HCl adsorbed on bare Si(100), with buckled dimers (p(2×2)) (coverage 0.85 per nm², intact) was studied in r²SCAN+rVV10 (remark: at best metastable, as a reacted form is lower in r2SCAN+rVV10), where its shortest interfacial Cl-Si bond, adsorbate Cl to substrate Si equals 2.74 Å and its largest Δd(Cl-H) on adsorption equals 0.043 Å.